Simulation summary

HSE06 on r²SCAN geometries run on amorphous InGaZnO4 of low density (4.75 g/cm³), O atom (bonded to 3 Ga; 2.65 Å from the defect) at an O vacancy holding two H (charge 0; as two H on metals; the missing O was bonded to 1 Ga and 2 Zn; nearest metals Ga at 1.8 Å, Zn at 2.0 Å, Zn at 2.8 Å, In at 2.9 Å and Ga at 3.7 Å) (remark: such values missed their lab check; a learned potential made the glass) finished: C_Q(¹⁷O) = 4.79 MHz
LAK on r²SCAN geometries run on non-crystalline In-Zn oxide of metal composition In:Zn = 1:3, O atom (bonded to 2 In and 2 Zn at 1.95 to 2.15 Å), undefected host, quenched structure no. 3 (remark: such values missed their lab check; a learned potential made the glass; the sign means little, as η is near 1) finished: C_Q(¹⁷O) = 2.56 MHz
DFT (r2SCAN) run on a-In₂O₃, O atom (bonded to 4 In; 3.62 Å from the defect) at an O vacancy holding two H (charge +2; as one H on metal and a hydroxyl; the missing O was bonded to 4 In; nearest metals In at 1.9 Å, In at 2.2 Å, In at 2.3 Å, In at 2.5 Å and In at 3.7 Å) (remark: such values missed their lab check; a learned potential made the glass) finished: C_Q(¹⁷O) = 3.32 MHz, EFG tensor asymmetry = 0.79
LAK on r²SCAN geometries run on In-Ga-Zn oxide (amorphous, 10:1:1 metal atomic ratio), O atom (bonded to 3 In and 1 Zn; 3.35 Å from the defect) at an O vacancy holding one H (charge +1; as H on metal; the missing O was bonded to 3 In and 1 Zn; nearest metals In at 2.1 Å, In at 2.2 Å, Zn at 2.4 Å, In at 2.8 Å and In at 3.4 Å) (remark: such values missed their lab check; a learned potential made the glass) finished: C_Q(¹⁷O) = 2.24 MHz
r²SCAN with semicore states run on non-crystalline In-Ga oxide of metal composition In:Ga = 2:1, O atom (bonded to 2 In and 1 Ga at 1.83 to 2.22 Å), undefected host, quenched structure no. 1 (remark: such values missed their lab check; a learned potential made the glass) finished: C_Q(¹⁷O) = 4.71 MHz
HSE06 on r²SCAN geometries run on In-Ga-Zn oxide (amorphous, 5:1:3 metal atomic ratio), O atom (bonded to 2 In and 1 Ga; 1.71 Å from the defect) at interstitial H (charge +1; as a hydroxyl; nearest metals Zn at 2.3 Å, Zn at 2.6 Å, In at 2.6 Å, In at 2.6 Å and Ga at 2.8 Å) (remark: such values missed their lab check; a learned potential made the glass) finished: C_Q(¹⁷O) = 3.52 MHz
LAK on r²SCAN geometries run on In-Ga-Zn oxide (amorphous, 2:1:1 metal atomic ratio), O atom (bonded to 3 In; 2.88 Å from the defect) at interstitial H (charge -1; as H on metal; nearest metals In at 1.9 Å, In at 2.0 Å, Ga at 3.2 Å, Ga at 3.3 Å and In at 3.3 Å) (remark: such values missed their lab check; a learned potential made the glass; usually not the lowest form at this charge) finished: C_Q(¹⁷O) = 3.84 MHz
HSE06 on r²SCAN geometries run on In-Ga-Zn oxide (amorphous, 4:2:3 metal atomic ratio), O atom (bonded to 2 In and 1 Ga; 3.19 Å from the defect) at an O vacancy holding two H (charge 0; as two H on metals; the missing O was bonded to 2 In and 2 Ga; nearest metals Ga at 1.7 Å, Ga at 2.2 Å, In at 2.4 Å, In at 2.4 Å and Zn at 3.6 Å) (remark: such values missed their lab check; a learned potential made the glass) finished: C_Q(¹⁷O) = 5.35 MHz
LAK on r²SCAN geometries run on amorphous In-Ga-Zn oxide (In:Ga:Zn = 2:2:1), O atom (bonded to 2 In and 2 Zn; 2.77 Å from the defect) at interstitial H (charge +1; as a hydroxyl; nearest metals Zn at 2.5 Å, Zn at 2.7 Å, Ga at 2.8 Å, In at 2.8 Å and In at 2.9 Å) (remark: such values missed their lab check; a learned potential made the glass) finished: C_Q(¹⁷O) = 1.99 MHz
LAK on r²SCAN geometries run on In-Ga-Zn oxide (amorphous, 2:3:1 metal atomic ratio), O atom (bonded to 1 In and 2 Ga; 2.83 Å from the defect) at an O vacancy (charge 0; the missing O was bonded to 1 In and 2 Ga; nearest metals Ga at 1.5 Å, Ga at 1.5 Å, In at 2.3 Å, Ga at 2.7 Å and Ga at 3.5 Å) (remark: such values missed their lab check; a learned potential made the glass; the sign means little, as η is near 1) finished: C_Q(¹⁷O) = -3.49 MHz
DFT (r2SCAN) run on In-Ga-Zn oxide (amorphous, 1:1:2 metal atomic ratio), O atom (bonded to 2 In and 2 Zn at 1.94 to 2.14 Å), undefected host, quenched structure no. 3 (remark: such values missed their lab check; a learned potential made the glass) finished: C_Q(¹⁷O) = 2.65 MHz, EFG tensor asymmetry = 0.78
DFT (r2SCAN) run on amorphous In-Ga-Zn oxide (In:Ga:Zn = 3:1:2), O atom (bonded to 3 In and 1 Zn; 3.38 Å from the defect) at an O vacancy (charge +2; the missing O was bonded to 1 In, 1 Ga and 2 Zn; nearest metals Zn at 2.3 Å, In at 2.7 Å, Zn at 2.7 Å, Ga at 2.9 Å and Ga at 3.3 Å) (remark: such values missed their lab check; a learned potential made the glass) finished: C_Q(¹⁷O) = 2.90 MHz, EFG tensor asymmetry = 0.71
DFT (r2SCAN) run on amorphous In-Ga-Zn oxide (In:Ga:Zn = 5:1:6), O atom (bonded to 1 In, 1 Ga and 2 Zn; 2.81 Å from the defect) at interstitial H (charge -1; as H on metal; nearest metals Zn at 1.6 Å, Zn at 1.7 Å, In at 2.7 Å, In at 3.4 Å and Ga at 3.6 Å) (remark: such values missed their lab check; a learned potential made the glass; usually not the lowest form at this charge; includes a lasting rearrangement of the glass) finished: C_Q(¹⁷O) = 1.70 MHz, EFG tensor asymmetry = 0.88
HSE06 on r²SCAN geometries run on In-Ga-Zn oxide (amorphous, 1:1:4 metal atomic ratio), O atom (bonded to 1 In and 3 Zn; 3.86 Å from the defect) at interstitial H (charge -1; as H on metal; nearest metals Zn at 1.7 Å, Zn at 1.8 Å, Zn at 2.4 Å, Zn at 2.6 Å and Zn at 2.6 Å) (remark: such values missed their lab check; a learned potential made the glass; usually not the lowest form at this charge) finished: C_Q(¹⁷O) = -3.43 MHz
DFT (r2SCAN) run on non-crystalline In-Ga oxide of metal composition In:Ga = 3:1, O atom (bonded to 1 In and 2 Ga; 2.88 Å from the defect) at an O vacancy (charge +2; the missing O was bonded to 2 In and 2 Ga; nearest metals In at 2.2 Å, Ga at 2.4 Å, In at 2.5 Å, Ga at 2.6 Å and Ga at 3.4 Å) (remark: such values missed their lab check; a learned potential made the glass; includes a lasting rearrangement of the glass) finished: C_Q(¹⁷O) = 4.91 MHz, EFG tensor asymmetry = 0.45
r²SCAN with semicore states run on non-crystalline In-Zn oxide of metal composition In:Zn = 5:1, O atom (bonded to 3 In at 2.08 to 2.19 Å), undefected host, quenched structure no. 2 (remark: such values missed their lab check; a learned potential made the glass) finished: C_Q(¹⁷O) = 4.15 MHz
DFT (r2SCAN) run on In-Ga-Zn oxide (amorphous, 3:1:1 metal atomic ratio), O atom (bonded to 2 In and 2 Zn; to 2 In and 1 Zn without the defect; 3.56 Å from the defect) at an O vacancy (charge 0; the missing O was bonded to 2 In and 1 Zn; nearest metals In at 1.7 Å, Zn at 1.8 Å, In at 1.9 Å, In at 3.3 Å and Zn at 3.3 Å) (remark: such values missed their lab check; a learned potential made the glass; it may ionize in a larger cell; includes a lasting rearrangement of the glass) finished: C_Q(¹⁷O) = 2.72 MHz, EFG tensor asymmetry = 0.76
DFT (r2SCAN) run on amorphous In-Ga-Zn oxide (In:Ga:Zn = 1:3:2), O atom (neighbours Ga at 1.84 Å (which has 4 O), Zn at 1.88 Å (4 O), Ga at 1.91 Å (5 O); 3.22 Å from the defect) at interstitial H (charge -1; as H on metal; nearest metals Zn at 1.9 Å, In at 1.9 Å, Ga at 2.6 Å, In at 2.8 Å and Zn at 2.8 Å) (remark: such values missed their lab check; a learned potential made the glass; usually not the lowest form at this charge; includes a lasting rearrangement of the glass) finished: C_Q(¹⁷O) = 5.22 MHz, EFG tensor asymmetry = 0.53
LAK on r²SCAN geometries run on amorphous In-Ga-Zn oxide (In:Ga:Zn = 1:2:1), O atom (bonded to 2 Ga and 1 Zn; 2.77 Å from the defect) (the lower in coupling of 2 such) at an O vacancy holding one H (charge -1; as H on metal; the missing O was bonded to 1 In, 1 Ga and 1 Zn; nearest metals Ga at 1.7 Å, In at 2.1 Å, Zn at 2.5 Å, Ga at 2.9 Å and Ga at 3.1 Å) (remark: such values missed their lab check; a learned potential made the glass; it may ionize in a larger cell; metals trap two of the electrons, and in HSE06 such forms are almost never as stable as charge +1) finished: C_Q(¹⁷O) = -3.11 MHz
LAK on r²SCAN geometries run on In-Ga-Zn oxide (amorphous, 2:1:2 metal atomic ratio), O atom (bonded to 1 In and 2 Ga at 1.78 to 2.15 Å), undefected host, quenched structure no. 4 (remark: such values missed their lab check; a learned potential made the glass) finished: C_Q(¹⁷O) = 4.05 MHz
HSE06 on r²SCAN geometries run on non-crystalline In-Zn oxide of metal composition In:Zn = 1:5, O atom (bonded to 4 Zn at 1.86 to 2.05 Å), undefected host, quenched structure no. 2 (remark: such values missed their lab check; a learned potential made the glass) finished: C_Q(¹⁷O) = -2.83 MHz
DFT (r2SCAN) run on non-crystalline In-Ga oxide of metal composition In:Ga = 1:1, O atom (bonded to 3 In and 1 Ga; 3.58 Å from the defect) at interstitial H (charge -1; as H on metal; nearest metals Ga at 1.7 Å, In at 2.0 Å, Ga at 2.7 Å, In at 3.3 Å and In at 3.3 Å) (remark: such values missed their lab check; a learned potential made the glass; usually not the lowest form at this charge; the sign means little, as η is near 1) finished: C_Q(¹⁷O) = 2.15 MHz, EFG tensor asymmetry = 0.96
LAK on r²SCAN geometries run on non-crystalline Ga-Zn oxide of metal composition Ga:Zn = 2:1, O atom (bonded to 2 Ga and 1 Zn; 3.26 Å from the defect) at an O vacancy holding one H (charge +1; as H on metal; the missing O was bonded to 3 Ga; nearest metals Ga at 1.8 Å, Ga at 2.0 Å, Ga at 2.3 Å, Zn at 3.2 Å and Ga at 3.3 Å) (remark: such values missed their lab check; a learned potential made the glass) finished: C_Q(¹⁷O) = 5.88 MHz
LAK on r²SCAN geometries run on amorphous In-Zn oxide (In:Zn = 1:1), O atom (bonded to 2 In and 2 Zn at 1.93 to 2.26 Å), defect-free, quenched sample 2 (remark: such values missed their lab check; a learned potential made the glass) finished: C_Q(¹⁷O) = 2.37 MHz